Computed values

CoZn (#20) by DFT (r2SCAN) => net moment 0.8 μB/atom
SnP (Cmcm), (010) surface by DFT (r2SCAN) => surface energy 0.1 J/m2
paramontroseite VO2 (#62) by r²SCAN+U => energy of formation -2.4 eV/atom; vs measured: VO2 (monoclinic, P21/c): formation enthalpy -713.8 kJ/mol (298 K)
YCoN (#131), (101) surface by DFT (r2SCAN) => work function 3.3 eV